Na3SeO4F in P-43m
functional: PBEsol
remark: doubtful
hole mass (harmonic mean over directions): 4.599 m_e

Ir2Cu2Pd in R-3m
functional: PBEsol
remark: without LO-TO splitting
highest zone-center phonon frequency: 252 cm-1

Zn₂HgCd₅S₈ in No. 156
functional: PBEsol
elastic constant C13: 46.91 GPa
elastic constant C33: 111.6 GPa
elastic constant C44: 16.38 GPa
Poisson's ratio (Hill average): 0.363
longitudinal speed of sound in a polycrystal: 4.177 km/s
transverse speed of sound in a polycrystal: 1.935 km/s

Zn₂HgCdSe₄ in No. 111
functional: PET-OMat-S+D3(BJ) (machine-learned potential)
remark: without LO-TO splitting
highest zone-center phonon frequency: 204 cm-1